Simulation summary

CdAg₂SiSeTe₃ [Cm, no. 8]
functional: DFT (LDA)
remark: doubtful: the gap is so narrow that the bands may be inverted
directionally averaged hole effective mass (harmonic mean): 0.269 m0